* HZO (Pc), W–O complex (W(Hf)–O(i)), polar orthorhombic phase, Hf and Zr in alternate (001) planes, charge +2, on the O site with 2 Zr at 2.04 to 2.16 Å and 1 Hf at 2.13 Å, atom: Zr with 8 O at 2.09 to 2.32 Å, 2.1 Å from the defect: PBEsol ΔSCF on r²SCAN geometries (remark: such values missed their lab check, which had only other elements) Zr 3d core-electron binding energy shift (ΔCEBE) relative to the pristine lattice 0.26 eV